Computed values

With r2SCAN+D3(BJ), we obtain for TaPtTe5 in Cmcm (+3% biaxial strain in the (010) plane) a longest Ta bond length in the first coordination shell of 2.990 angstrom and a strain along the (010) plane normal of -1.984 %. Calculations on NbTaIn2O8 in P2, #3 (-1.2% biaxial strain in the (010) plane) with PBEsol yield a longest Ta bond length in the first coordination shell of 2.117 angstrom and a strain along the (010) plane normal of 1.304 %. With r²SCAN, we obtain for tantalum digermanide in Pnma, #62 (+0.5% uniaxial strain along [100]) a longest Ta bond length in the first coordination shell of 2.908 angstrom and a ⟨ε⊥⟩ of -0.139 %. With r2SCAN+D3(BJ), we obtain for TaSn2VTe7Se in Pm, #6 (at 2 GPa) a longest Ta bond length in the first coordination shell of 2.783 angstrom and a volume strain εV of -6.541 %. Calculations on TaLa2LiO6 in P21/c, #14 (at 6 GPa) with HSE06 yield a longest Ta bond length in the first coordination shell of 1.976 angstrom and a volume strain εV of -5.196 %. With r2SCAN+D3(BJ), we obtain for 1T'-TaTe2 in C2/m (at 1.5 GPa) a longest Ta bond length in the first coordination shell of 2.893 angstrom and a volume strain εV of -3.465 %. Calculations on Cu4Ru2NbTa in Pmm2, #25 (-1% uniaxial strain along [001]) with r²SCAN yield a longest Ta bond length in the first coordination shell of 2.712 angstrom and a ⟨ε⊥⟩ of 0.387 %. With r2SCAN+D3(BJ), we obtain for SnTaHfSe6 in Cm, #8 (at 1.5 GPa) a longest Ta bond length in the first coordination shell of 2.604 angstrom and a volume strain εV of -4.221 %. Calculations on Nb3W2Ta3 in Imm2, #44 (at 12 GPa) with r²SCAN yield a longest Ta bond length in the first coordination shell of 3.268 angstrom and a volume strain εV of -4.922 %. With HSE06+D3, we obtain for Ta2Se5 in Pmmn, #59 a longest Ta bond length in the first coordination shell of 2.646 angstrom. With r²SCAN, we obtain for ZrTaMo4 in Cmmm a longest Ta bond length in the first coordination shell of 3.209 angstrom. Calculations on NbTaO4 in Pmn21, #31 (at 10 GPa) with r²SCAN yield a longest Ta bond length in the first coordination shell of 2.039 angstrom and a volume strain εV of -3.650 %. Calculations on HfZrTa4Mo2C6 in Pm (+1.5% biaxial strain in the (010) plane) with r²SCAN yield a longest Ta bond length in the first coordination shell of 2.232 angstrom and a strain along the (010) plane normal of -0.913 %. Calculations on SnWTa2S8 in Cm, #8 (at 4 GPa) with r2SCAN+D3(BJ) yield a longest Ta bond length in the first coordination shell of 2.478 angstrom and a volume strain εV of -7.064 %. Calculations on Co5Ta3 in Cmmm, #65 (at 8 GPa) with r²SCAN yield a longest Ta bond length in the first coordination shell of 2.944 angstrom and a volume strain εV of -2.963 %. Calculations on LuTaSe4 in P2/c (at 0.5 GPa) with HSE06 yield a longest Ta bond length in the first coordination shell of 2.652 angstrom and a volume strain εV of -0.714 %. With r²SCAN, we obtain for TaNiPt in C2/m (at 1.5 GPa) a longest Ta bond length in the first coordination shell of 2.819 angstrom and a volume strain εV of -0.612 %.